Computed values

Q: What does rev-vdW-DF2 give for Br-site Te (site 3 of 3) in NbBr4 (space group C2/m, No. 12) (12.5% Te-doped) (remark: doubtful: the moment doesn't fit the electron count, so bands are partly filled on this k-mesh)?
A: The theoretical width of the largest electronic gap close to EF is 0.267 eV and the theoretical E_LUMO − E_HOMO is 0.000 eV.

Q: What does HSE03 give for a (100) slab of tetragonal HfO2 (film thickness 3.6 Å)?
A: The theoretical bandgap is 5.21 eV.
Experimentally, bulk HfO2 (monoclinic, P21/c) has a band gap of 5.7 eV.

Task: estimate the DFT (PBEsol) result for Pb-site In in Sn2PbSi (space group Pmm2, No. 25) (12.5% In-doped).
Answer: length of lattice vector a 4.434 Å, b lattice parameter 4.476 Å, length of lattice vector c 6.383 Å, average bond length at the dopant site (4 nearest neighbors) 2.688 Å and lattice volume change on a per-atom basis -0.873 %

Task: estimate the PET-OMat-S (machine-learned potential) result for a neutral Rh vacancy in IrRh4Al5 (space group P4/m) (30-atom cell, from the pure elements).
Answer: defect formation enthalpy ΔHf 2.11 eV

Q: What does r²SCAN+D3(BJ)-ATM give for Zn-site Cu (site 1 of 3) in ordered Mg0.125Cd0.375Zn0.5O (space group Cm, No. 8) (12.5% Cu-doped)?
A: The theoretical width of the largest electronic gap close to EF is 0.435 eV and the theoretical E_LUMO − E_HOMO is 0.435 eV.

Q: What does r2SCAN meta-GGA give for Si-site Al (6-fold site) in GeSi2N4 (space group R3m, No. 160) (1 in every 8 substituted)?
A: The theoretical width of the largest electronic gap close to EF is 3.034 eV and the theoretical E_LUMO − E_HOMO is 0.000 eV.

Task: estimate the PW91 result for a (001) slab of rock salt MgSe (film thickness 8.2 Å).
Answer: theoretical smallest valence-to-conduction band gap at the same k-point 2.405 eV
In experiments on bulk MgSe (zinc blende, F-43m), the band gap is 4.05 eV (300 K).

Q: What does DFT (PBE) give for W-site Sb in ordered W0.5Mo0.5Te2 (space group P21/m, No. 11) (1 in every 4 substituted) (remark: doubtful: it includes the strain energy of another functional's geometry)?
A: The ΔE_sub is 1.65 eV.

Q: What does PBE+D3(BJ) give for MoW2S6 (space group Cm, No. 8)?
A: The volume is 17.3 Å3/atom.

Q: What does r2SCAN meta-GGA give for LiSbO3 (space group R-3, No. 148)?
A: The theoretical bandgap is 3.80 eV.

Q: What does PBE+D3(BJ) give for a sheet of CaBiS2F (space group P4/nmm) (1 layer)?
A: The electron effective mass is 0.11 m_0.

Task: estimate the HSE06 hybrid DFT result for ordered SbSBr0.25I0.75 (space group Pm, No. 6).
Answer: theoretical width of the largest electronic gap close to EF 2.182 eV and theoretical E_LUMO − E_HOMO 2.182 eV

Q: What does AM05 give for spinel MgIn2O4 (space group Fd-3m, No. 227)?
A: The bulk modulus B is 130 GPa.

Task: estimate the BLYP result for a (001) film of CoCu2 (about 11 Å thick).
Answer: E_vac − EF 4.34 eV

Q: What does DFT-LDA give for a (010) slab of wolframite InTaO4 (space group P2/c, No. 13) (film thickness 17.4 Å)?
A: The EA is 4.28 eV.

Q: What does HSE06 hybrid DFT give for CdTe?
A: The theoretical smallest valence-to-conduction band gap at the same k-point is 1.659 eV.
Experimentally, it has a band gap of 1.5 eV (zinc blende).

Q: What does WC give for a (001) slab of NaCl-type AlAs (film thickness 13.1 Å) (remark: doubtful: it includes the strain energy of another functional's geometry)?
A: The surface energy γ is 0.53 J/m^2.

Task: estimate the PBEsol+D3(BJ) result for a (001) slab of Au3Cd2 (space group C2/m, No. 12) (film thickness 4.7 Å).
Answer: theoretical bandgap 0.00 eV

Q: What does DFT (PBEsol) give for a neutral Ni antisite on the Mo site (next to 8 Al and 2 Cu) in Mo2CuNiAl8 (space group P4/mmm, No. 123) (supercell size: 24 atoms)?
A: The density of states N(E) averaged over approximately EF ± 0.4 eV is 0.353 states/eV per atom.

Q: What does DFT (PBEsol) give for Ge-site Si (site 5 of 7) in Ge7C (space group P3m1, No. 156) (1 in every 28 substituted)?
A: The length of lattice vector a is 3.817 Å, the length of lattice vector c is 12.69 Å, the average distance from the dopant site to its nearest neighbor is 1.910 Å and the lattice volume change on a per-atom basis is -0.539 %.

Q: What does r2SCAN meta-GGA give for a (110) slab of BaThTe4 (space group C2/m, No. 12) (film thickness 11.4 Å)?
A: The surface energy γ is 0.52 J/m^2.

Task: estimate the r²SCAN+D4 result for a 2D sheet of Sb2Te3 (space group Pnma, No. 62) (1L).
Answer: EA 3.98 eV

Q: What does r2SCAN meta-GGA give for Si-site In (next to 1 Ge and 3 Sn) in ordered Si0.5Ge0.25Sn0.25 (space group P3m1, No. 156) (5.56% In-doped)?
A: The density of states N(E) averaged over approximately EF ± 0.4 eV is 0.102 states/eV per atom.

Q: What does MACE-MPA-0+D3(BJ) (machine-learned potential) give for HfZr5N6O3 (space group Cm, No. 8)?
A: The S-wave velocity of the polycrystalline material is 3.271 km/s and the Debye temperature from elastic constants is 475.4 K.

Q: What does MACE-MPA-0+D3(BJ) (machine-learned potential) give for Ga5AlSb4As2 (space group C2, No. 5)?
A: The volume is 26.6 Å3/atom.

Task: estimate the r2SCAN meta-GGA result for a (10-10) slab of Hf2TaC3 (space group P-3m1, No. 164) (film thickness 11.1 Å).
Answer: density of states N(E) averaged over approximately EF ± 0.2 eV 0.277 states/eV per atom

Q: What does HSE06@PBE give for a (11-20) slab of AlB2P2As (space group P3m1, No. 156) (film thickness 8.7 Å)?
A: The theoretical bandgap is 1.21 eV.

Q: What does DFT (PBE) give for a (101) slab of C16 Zr2Ni (space group I4/mcm, No. 140) (film thickness 10.2 Å)?
A: The E_vac − EF is 3.53 eV.

Task: estimate the DFT (PBE) result for a (11-20) slab of Sr2H3I (space group P-3m1, No. 164) (film thickness 4.2 Å).
Answer: ionization potential 4.59 eV

Task: estimate the PET-OMAD-S (machine-learned potential) result for a (110) slab of chalcopyrite ZnSnSb2 (film thickness 8.9 Å).
Answer: surface energy γ 0.50 J/m^2

Task: estimate the DFT (PBEsol) result for the (100) surface of TiSiO4 (space group Cmmm) (9.4 Å film).
Answer: EA 6.88 eV

Task: estimate the rev-vdW-DF2 result for Mn-site Ti in MnPS3 (space group C2/m, No. 12) (1 in every 6 substituted).
Answer: net magnetic moment of the simulation cell (spin only) 2.998 μ_B and maximum atom-resolved spin moment 4.164 μ_B